With DFT (r2SCAN), we obtain for an In atom (bonded to 5 O; to 4 O without the defect; 3.88 Å from the defect) at interstitial H (charge +1; as a hydroxyl; nearest metals Zn at 2.4 Å, In at 2.6 Å, In at 2.7 Å, Ga at 2.9 Å and In at 3.4 Å) in amorphous InGaZnO4 with a low mass density of 5.53 g cm⁻³ (remark: not checked against measurements; a learned potential made the glass; includes a lasting rearrangement of the glass; without the cell's charged background, about 0.2 eV higher per unit of positive charge; with the core hole its sign may differ) an In 1s XPS binding energy shift (initial-state approximation) referenced to the mean of all In sites in the defect-free film of 0.18 eV and a defect-induced initial-state shift in the In 1s binding energy of the same atom of 0.02 eV.

Calculations on an In atom (bonded to 5 O; to 6 O without the defect; 2.62 Å from the defect) at an O vacancy holding one H (charge +1; as H on metal; the missing O was bonded to 3 In and 1 Zn; nearest metals Zn at 1.9 Å, In at 2.2 Å, In at 2.4 Å, In at 2.6 Å and In at 3.5 Å) in amorphous In-Ga-Zn-O (In:Ga:Zn = 2:1:1) with DFT (r2SCAN) (remark: not checked against measurements; a learned potential made the glass; without the cell's charged background, about 0.2 eV higher per unit of positive charge; with the core hole its sign may differ) yield an In 1s XPS binding energy shift (initial-state approximation) referenced to the mean of all In sites in the defect-free film of 0.02 eV and a defect-induced initial-state shift in the In 1s binding energy of the same atom of 0.12 eV.

With DFT (r2SCAN), we obtain for an In atom (bonded to 5 O; to 6 O without the defect; 2.59 Å from the defect) at an O vacancy holding one H (charge -1; as H on metal; the missing O was bonded to 2 In and 2 Zn; nearest metals Zn at 1.9 Å, In at 1.9 Å, Zn at 2.3 Å, In at 2.6 Å and Zn at 3.7 Å) in amorphous In-Ga-Zn oxide (In:Ga:Zn = 2:1:3) (remark: not checked against measurements; a learned potential made the glass; it may ionize in a larger cell; metals trap two of the electrons, and in HSE06 such forms are almost never as stable as charge +1; without the cell's charged background, about 0.2 eV higher per unit of positive charge; with the core hole its sign may differ) an In 1s XPS binding energy shift (initial-state approximation) referenced to the mean of all In sites in the defect-free film of -0.26 eV and a defect-induced initial-state shift in the In 1s binding energy of the same atom of -0.33 eV.

With DFT (r2SCAN), we obtain for an In atom (bonded to 5 O; 2.65 Å from the defect) at interstitial H (charge +1; as a hydroxyl; nearest metals In at 2.6 Å, In at 2.7 Å, In at 2.7 Å, Zn at 2.9 Å and Ga at 3.0 Å) in amorphous In-Ga-Zn oxide (In:Ga:Zn = 3:1:2) (remark: not checked against measurements; a learned potential made the glass; the structure isn't a minimum in HSE06; without the cell's charged background, about 0.2 eV higher per unit of positive charge; with the core hole its sign may differ) an In 1s XPS binding energy shift (initial-state approximation) referenced to the mean of all In sites in the defect-free film of -0.23 eV and a defect-induced initial-state shift in the In 1s binding energy of the same atom of -0.08 eV.